Calculated properties

* cubic Mn3Ga (space group Fm-3m, #225): vdW-DF-C09 (remark: not the ground state; doubtful: it includes the strain energy of another functional's geometry) E_form 0.04 eV/atom